Computed values

| crystal | symmetry | method | unscreened plasma frequency [eV] | root mean square (RMS) electron velocity on the Fermi surface [×10⁵ m/s] | interconnect figure of merit ρλ [×10⁻¹⁶ Ω m²] | plasma frequency along the direction where it is lowest [eV] | maximum Drude plasma frequency [eV] | resistivity–mean free path product along the best axis [×10⁻¹⁶ Ω m²] |
|---|---|---|---|---|---|---|---|---|
| Sc2Cr4Si3C3 | C2/c, No. 15 | r²SCAN | 1.33 | 1.97 | 60.6 | 1.00 | 1.60 | 45.2 |
| La2MgIr3Sn4 | P-4m2, No. 115 | r²SCAN | 3.69 | 4.46 | 17.2 | 1.85 | 4.32 | 12.8 |
| Ta3W4Mo2 | P-3m1 | r²SCAN | 6.61 | 8.29 | 9.80 | 6.35 | 6.73 | 9.44 |
| Ba3In2PaO9 | P-3m1, No. 164 | r²SCAN | 1.13 | 1.66 | 72.6 | 0.98 | 1.20 | 65.7 |
| YNb4N6 | Cmcm, No. 63 | r²SCAN | 2.71 | 4.04 | 31.5 | 1.18 | 4.38 | 13.1 |
| Mn2Al3 | P-1, No. 2 | r²SCAN | 2.34 | 2.66 | 26.1 | 2.04 | 2.65 | 21.5 |
| In4Ga5 | I4/mmm, No. 139 | r²SCAN | 9.05 | 13.5 | 8.44 | 8.83 | 9.46 | 7.76 |
| Y3Pd3InAl2 | Amm2 | r²SCAN | 4.24 | 4.68 | 13.9 | 3.47 | 5.34 | 9.09 |